DFT results

Formula; Symmetry; Theory; Density of states at the Fermi level with spin-orbit coupling [per eV per atom]
Ba2PtZn3Ge4; P-4m2, no. 115; r²SCAN; 0.33